CF2 adsorbed on hydroxylated monoclinic ZrO2(-111), with 2.3 terminal OH, 2.3 bridging OH and 2.3 H2O per nm², coverage 0.75 per nm², intact / RPBE-D3//r2SCAN+rVV10 (remark: not checked against measurements; at best metastable, as a reacted form is lower in r2SCAN+rVV10; a bond of the surface opens) / E_ads (negative for stable adsorption): -1.32 eV
amine-functionalized monoclinic HfO₂(001) (3.8 bridging NH₂ per nm², 3.8 bridging OH per nm²), band of the bend of OH bonded to two Hf (the 3rd highest in wavenumber of 3 such; 2 modes per cell) at the reacting site after the step N-H* + HfCl4 → N-HfCl3* + HCl, simulation cell of 1.1 nm² / rev-vdW-DF2 (remark: such values missed their lab check in r2SCAN+rVV10; the product may have lower forms) / harmonic band position averaged over modes with intensities as weights: 871 cm^-1
β-N₄Si₃, defect pair of an O-on-N substitution and a N monovacancy, N sites: CN = 3 to Si, d_avg = 1.73 Å, and CN = 3 to Si, d_avg = 1.74 Å, M = 0 μB (q = +2), 1 μB (q = +1), metastable at q = +1 / DFT-HSE06 (remark: one charge is never the lowest (negative U); the pair isn't bound at some charges) / transition level ε(+2/+1) measured from the VBM: 3.10 eV / transition level ε(+2/+1) measured down from the CBM: 2.67 eV
clean GaAs (110) facet, reaction PH3(g) → PH2* + H* (dissociative adsorption; PH2 goes to the Ga atom and H to the P atom) at two bonded surface atoms (bare Ga and bare P), surface supercell of 1.35 nm² / r2SCAN+rVV10 (remark: this method missed its lab check on barriers) / energy barrier measured from the adsorbed state: 1.20 eV / TS energy vs. separated reactants: 0.36 eV / activation energy for the back reaction: 1.26 eV
bixbyite In2O3 (space group Ia-3), P on O's site, charge +2, spin 1/2, about C1 symmetry, nucleus: In with 6 O at 2.10 to 2.26 Å, 3.26 Å from the atom with the most spin / r2SCAN on HSE06 geometries (remark: this charge is never the stable one; the isotropic part lacks core polarization) / isotropic part of the ¹¹⁵In hyperfine interaction: 44.8 MHz / b(¹¹⁵In) (A∥ = a + 2b): 3.41 MHz
B4 AlN with 4.17% As occupancy of the anion site, stress: 0, cell: Al₄₈N₄₆As₂, polarization switching: homogeneous, path: via layered hexagonal / DFT-PBEsol (remark: the same calculation in r2SCAN+rVV10 missed its lab check; real films switch at far lower fields) / intrinsic coercive field from the maximum slope of the switching path, forward: 39.6 MV/cm / intrinsic coercive field from the maximum slope of the switching path, backward: 39.5 MV/cm
interstitial C defect in the near-interface region of a SiO₂/4H-SiC(11̄00) stack, depth 2.4 Å in 4H-SiC (interface 1), coordination 1C+2Si for q = +2, 1C+3Si for q = -2 / DFT-HSE06 (remark: one site in one model; its depth differs with its charge) / total spin magnetization in charge state +2: 0.00 μ_B / distance from the C atom to its nearest bonded neighbour, C, charge state +2: 1.255 Å / IAO charge of the C atom, charge state +2: -0.30 e
a Si dangling bond (backed by three O) near the interface of SiO2 on Si0.5Ge0.5(001) strained to Si, 3.6 Å into the amorphous SiO2 from interface 2, total charge 0, reaction: Si• + NH3 → Si-NH2 + H / HISS (remark: one path at one site in one model; the bonds that change differ from those named; an end point may not be fully relaxed; more than one step, with one saddle converged; not checked against measurements) / ΔETS vs. DB⁰ + NH₃(g): 0.20 eV
Ir(111) with 0.25 ML of O in fcc hollows, (2×2), band of the umbrella of CH3 bonded to Pt (the higher in wavenumber of 2 such; one mode per cell) at the reacting site after the step Pt(MeCp)Me3 → C9H15Pt* + H* (Pt(MeCp)Me3 dissociates at a C-H bond of the ring's methyl), simulation cell of 1.0 nm² / DFT-PBEsol (remark: such values missed their lab check in r2SCAN+rVV10; the product may have lower forms) / ω_harm: 1225 cm^-1
titanium carbide TiC (space group Fm3̄m, #225), vacancy-mediated migration of La, substitutional on the Ti site, paired with V_Ti / DFT-r2SCAN (remark: this method missed its lab check; a lower path may be missing) / activation energy of diffusion at a fixed vacancy concentration: 1.59 eV
2×1-reconstructed (100) face of silicon with each row consisting of identically oriented OH–Si–Si–H dimers, band of the Si-O stretch of OH bonded to Si (2 modes per cell) at the reacting site before the step O-H* + O-MoO2Cl* → (O)2MoO2* + HCl (earlier: MoO2Cl2 binds at O-H and loses Cl as HCl), simulation cell of 1.2 nm² / r2SCAN+rVV10 / average bond length for the stretching mode: 1.658 Å / Cartesian harmonic force constant k coupling the two atoms along their bond: 24.1 eV/Å² / contribution of the assigned motion to the band: 73 %
Zr-N scission by OH⁻ at an oxidized Zr nitride surface (aqueous, cluster model ZrF₃-NH₂), 3 more waters included explicitly, 1 mol dm⁻³ etchant, proceeds by hydrolysis / DLPNO-CCSD(T)/CBS//B3LYP-D4 plus ωB97M-V/SMD solvation (remark: this method missed its lab check; the metal has fewer neighbors than in many solids, so may react far more easily than its film; the metal may hold too few waters; ωB97M-V's barriers on metals are below measured ones) / Gibbs energy of activation at 25 °C taken as the largest increase from the reactants or any preceding minimum: 51.2 kJ/mol / log10 of the pseudo-first-order Eyring rate constant per bond in s⁻¹ at 25 °C and 1 mol/L etchant: 3.8
hydroxylated α-Al₂O₃(0001) (15.3 bridging OH/nm²), C atom (in C4H13N2Si; bonded to 3 H and N; one of 4 alike) of the adsorbed product of the step O-H* + SiH(NMe2)3 → O-SiH(NMe2)2* + HNMe2, adsorption density 0.73 nm⁻² / r2SCAN on r2SCAN+rVV10 geometries (remark: the product may have lower forms) / Bader charge on C in the ground state: 0.38 e / difference between the highest and lowest initial-state C 1s shifts of like atoms: 0.09 eV
wurtzite GaN (space group P63mc), Mn on Ga's site next to interstitial Be, charge +2, spin 2, about Cs symmetry, nucleus: Ga with 4 N at 1.94 to 1.98 Å, 3.22 Å from the atom with the most spin / DD-PBE0 on HSE06 geometries / ⁶⁹Ga nuclear quadrupole coupling eQV_zz/h: 8.17 MHz / integrated spin magnetization in the atom's Voronoi volume: 0.007 electrons
gallium aluminum phosphide Ga₃AlP₄ (space group P4̄3m, #215), Mn-on-Al substitution, ordered alloy / DFT-HSE06 (remark: less sure for a partly filled d or f shell; a charge may not be stable; this method missed its lab check) / transition level ε(+1/0) measured from the VBM: 0.06 eV / transition level ε(+1/0) measured down from the CBM: 2.23 eV
bare InP(110), band of the P-Si stretch of Si bonded to three C and P (one mode per cell) at the reacting site after the step SiMe3(NMe2) → SiMe3* + NMe2*, simulation cell of 1.5 nm² / DFT-PBEsol (remark: not checked against measurements; the product may have lower forms; rough, from few k-points) / total in-plane IR intensity per cell (both components added): 28 km/mol
hydroxylated (101) face of α-cristobalite SiO₂ with 4.9 OH nm⁻² present as single silanols, band of the O-H stretch of weakly hydrogen-bonded OH bonded to Si (one mode per cell) at the reacting site before the step Ta-O-H* + HfCl4 → Ta-O-HfCl3* + HCl (earlier: TaCl5 binds at O-H and loses Cl as HCl, then H2O replaces the grafted group's Cl with OH, releasing HCl (four times)), simulation cell of 1.6 nm² / DFT-PBEsol (remark: not checked against measurements; rough, from few k-points) / total in-plane IR intensity per cell (both components added): 560 km/mol
dissociation step *CH₃C → *CH₃ + *C on the Al-terminated (100) facet of NiAl / r2SCAN+rVV10//rev-vdW-DF2 (remark: not checked against measurements) / energy of reaction with all species adsorbed separately: -0.79 eV
wurtzite AlN, C-on-N substitution, net charge +5, off-centre C in the optimised geometry, akin to an interstitial with an adjacent vacancy / DFT-r2SCAN / C displacement from the ideal lattice site: 1.94 Å
polar orthorhombic (Pca21) Hf0.25Zr0.75O2 with Si on 6.25% of the cation sites, stress-free, one quasi-random Zr23Hf7Si2O64 cell / r2SCAN+rVV10 (remark: a more distorted form of the stress-free polar phase is lower) / mass density: 6.850 g/cm³ / effective phonon frequency of the polar modes: 284 cm^-1
gas-phase abstraction Ni(Me-amd)2 + H → Ni(CH3NC(CH2)NCH3)(Me-amd) + H2, Me-amd: N,N'-dimethylacetamidinate / ωB97M-V//ωB97X-D3(BJ) (remark: this method missed its lab check on activation energies) / activation enthalpy at 298 K relative to the separated reactants on the doublet surface: 31.7 kJ/mol
zircon (O₄SiZr), As diffusing interstitially, path: the lowest for long-range travel along one line, charge +3 / DFT-HSE06 (remark: a rival form or path lies close; not checked against measurements) / lowest eigenvalue of the saddle-point elastic dipole tensor relative to the orientation-averaged ground state (positive for lattice expansion): -4.9 eV / ΔP2 (ΔP1 ≤ ΔP2 ≤ ΔP3), principal values of the saddle-point elastic dipole minus the orientation-averaged ground-state dipole, positive = expansive: -0.6 eV / largest principal value of the saddle-point elastic dipole tensor relative to the orientationally averaged ground-state dipole tensor (positive for lattice expansion): 6.0 eV
gas-phase ligand exchange Ta(N(CH3)2)5 + AlH(CH3)2 → TaH(N(CH3)2)4 + Al(N(CH3)2)(CH3)2 / PBE0-D3(BJ)//ωB97X-D3(BJ) (remark: not checked against measurements) / ΔH_rxn at 298 K: -32.8 kJ/mol
amorphous multicomponent oxide with In, Ga and Zn cations in a mole ratio of 2:1:3, Ga atom (bonded to 4 O at 1.80 to 1.90 Å), pristine, quenched model 5 / r2SCAN with semicore states (remark: such values missed their lab check; a learned potential made the glass) / ⁷¹Ga quadrupolar coupling constant C_Q: 20.3 MHz